First-principles data

crystal; system; functional; remark; E_seg vs. substitutional solute in bulk NiAl (E_seg < 0: segregation favored) [eV]
Σ5 (310)[001] symmetric tilt coincidence-site-lattice boundary in CsCl-type NiAl with P occupying the Ni site; substituting for Ni 2.0 Å from the boundary plane, one solute atom per 0.78 nm²; r²SCAN; not checked against measurements; -0.57